First-principles data

Compound  Space group  Functional  Mean linear thermal expansion coefficient at 300 K within the full quasi-harmonic approximation (r2SCAN) [×10⁻⁶ K⁻¹]  Fraction of the positive contribution to thermal expansion canceled by modes with negative Grüneisen parameters at 300 K (r2SCAN) [%]
SrB2O3(OH)2  P2_1, No. 4  r2SCAN+rVV10  11.4  0.00